Calculated properties

compound  space group  system  method  remark  result
HCOOH* + Cl* → HCOO* + HCl* over Ir(111) at an Cl precoverage of 7.8 per nm²  -  1.03 nm² cell  optB88-vdW//rev-vdW-DF2  not checked against measurements; the search may have missed a lower arrangement of the layer  reaction energy (each species adsorbed separately) 0.13 eV
reaction N2H4* → 2 NH2* on Ru(0001) precovered with 1.3 dmpd per nm²  -  1.59 nm² cell, dmpd: 2,4-dimethylpentadienyl  rev-vdW-DF2  this method missed its lab check on clean surfaces' barriers; the clean surface's cell may differ in width  energy of the transition state less that on the clean surface, both relative to the gas 0.29 eV
SiH3SiHSiH3 adsorbate on a tetragonal WSi2(112) slab with Si termination and a pre-existing O adlayer of 12.9 atoms nm⁻²  -  1.24 nm² cell  RPBE//rev-vdW-DF2  the same calculation in rev-vdW-DF2 missed its lab check on clean surfaces; the surface itself rearranges; may include a further rebuilding of the surface  formation energy (against SiH4(g) and H2(g)) 0.66 eV; change in adsorption energy from the clean surface (positive if weaker) 0.98 eV
(0001)-oriented α-quartz (SiO2) with surface fluorine at an areal density of 9.7 atoms/nm²  -  etch step (*O)2SiF2 + H(g) → (*O)SiHF2 + *O• (H• breaking the Si-O back bond, from the Si side), 1.44 nm² cell  transition-state theory on HSE06-D3(BJ)//r2SCAN+rVV10 with a CCSD(T) cluster correction  this method missed its lab check on barriers; a lower path may exist; semilocal DFT tends to lower or remove radicals' barriers  log10 of the rate of crossing the barrier in s⁻¹ (from the gas at 1 Torr, per free site, 25 °C) -43.4; log10 of the rate of crossing the barrier in s⁻¹ (from the gas at 1 Torr, per free site, 250 °C) -22.4; log10 of the rate of crossing the barrier in s⁻¹ (from the gas at 1 Torr, per free site, 600 °C) -11.3
H-covered Ge(100)-(2×1) at 1 ML (one H per dimer atom)  -  reaction Ge-H* + Ta(NMe2)5 → Ge-NMe2* + TaH(NMe2)4 (ligand's swap with surface hydrogen), 1.28 nm² cell  RPBE//r2SCAN+rVV10  not checked against measurements; the saddle covers only part of the step  activation barrier (largest rise from a minimum to a saddle) 1.69 eV; transition-state energy (relative to the separated reactants) 2.39 eV; reverse barrier (largest rise from a minimum to a saddle) 1.37 eV; overall barrier (largest rise from any state to a later one, desorption included) 2.39 eV
β-Si3N4  P63/m  interstitial Fe, neutral, 2 unpaired electrons, 1e20 defects/cm³  PBEsol (partly with r2SCAN force constants) + T-matrix and Boltzmann transport  the same calculation in r2SCAN missed its lab check; leaves out scattering by the defect's spin or reorientation; this method makes the pure crystal's conductivity far too high; rough, as an atom is too loosely held to be harmonic  mean phonon-defect scattering rate (2 THz) 120 ns⁻¹; mean phonon-defect scattering rate (3 THz) 4.5 ns⁻¹; mean phonon-defect scattering rate (4 THz) 6.8 ns⁻¹; mean phonon-defect scattering rate (6 THz) 40 ns⁻¹; mean phonon-defect scattering rate (8 THz) 120 ns⁻¹; mean phonon-defect scattering rate (12 THz) 120 ns⁻¹
bare cubic TaN(100), distorted  -  surface Ta atom (bonded to 5 N, and to N of the adsorbate; 0.5 Å below the adsorbate-free surface's top heavy atom; one of 2 alike) beside intact adsorbed Sn(NMe2)4, coverage 0.65 per nm²  PBEsol ΔSCF on r2SCAN+rVV10 geometries  its lab check passed, but had no case like this; the thin slab distorts; the surface is metastable, as it has a lower form; the slab is probably too thin, so it may be 0.4 eV off; at best metastable, as a reacted form is lower  core-level Ta 4f7/2 binding-energy shift (relative to the substrate's own line) -0.18 eV
bixbyite indium oxide  Ia-3  gallium substitutional on indium complexed with a gallium substitutional on indium (Ga_In–Ga_In), in its lowest form at each charge  hybrid DFT (HSE06)  the pair may not be bound; not checked against measurements  change in formation energy at a hydrostatic volume change of -1.5% (charge 0) -266 meV; change in formation energy at a hydrostatic volume change of +1.5% (charge 0) 252 meV; change in formation energy at -2% biaxial strain in the (001) plane in the most favourable orientation (charge 0) -389 meV; change in formation energy at +2% biaxial strain in the (001) plane in the most favourable orientation (charge 0) 327 meV; change in formation energy at -1% strain under uniaxial stress along [110] in the most favourable orientation (charge 0) -83 meV; change in formation energy at +1% strain under uniaxial stress along [110] in the most favourable orientation (charge 0) 30 meV
o-hafnium oxide  Pca21  oxygen self-interstitial complexed with a zirconium substitutional on hafnium (O_i–Zr_Hf), charge -1, spin 1/2, about C1 symmetry, nucleus: O with 3 Hf at 2.03 to 2.18 Å, 2.37 Å from the atom with the most spin  r2SCAN on HSE06 geometries  this charge is never the stable one; the electron may be partly the host's own; in a test radical the isotropic part was over 25% off the all-electron value  isotropic ¹⁷O hyperfine coupling a -4.73 MHz; axial ¹⁷O hyperfine coupling b (A∥ = a + 2b) -3.58 MHz
bare Pd(111)  -  Cl atom (in Cl3Si; bonded to Si, and to Pd of the surface) of reacted SiHCl3 (split into Cl3Si (on Pd) and H (on Pd)), coverage 0.95 per nm²  r2SCAN on r2SCAN+rVV10 geometries  other products may be lower  Bader charge of Cl (ground state) -0.61 e; Bader charge of Cl (with the core hole, counting its charge) -0.05 e; adsorbate's gain of Bader electrons with the core hole (which overstates the charge transfer) 0.60
Si3Ge (P-4m2) with N on 3.12% of the Ge sites (3.8×10²⁰ cm⁻³)  -  ordered alloy, periodic array of neutral dopants, at the undoped r2SCAN lattice, site symmetry m, no spin-orbit coupling  DFT (r2SCAN)  not checked against measurements; another form is close in energy, and other methods may prefer it  energy of the conduction valley at 0.33 of the way from Γ to Z relative to the band edge (undoped host) 0.189 eV
amorphous indium gallium zinc oxide with an atomic ratio of In:Ga:Zn = 10:1:1  -  O atom (neighbours Ga at 1.88 Å (which has 4 O), In at 2.10 Å (6 O), In at 2.25 Å (5 O), Zn at 2.44 Å (5 O); 3.33 Å from the defect) at an O vacancy (charge +2; the missing O was bonded to 3 In and 1 Ga; nearest metals Ga at 2.0 Å, In at 2.3 Å, In at 2.4 Å, In at 2.9 Å and In at 3.5 Å), 1 eV broadening, energy scale calibrated to ZnO's measured peak  r2SCAN with a full core hole  not checked against measurements; a learned potential made the glass; includes a lasting rearrangement of the glass  peak cross-section of the O K-edge absorption (1st of 3 peaks) 0.92 Mb; peak cross-section of the O K-edge absorption (2nd of 3 peaks) 0.91 Mb; peak cross-section of the O K-edge absorption (3rd of 3 peaks) 0.98 Mb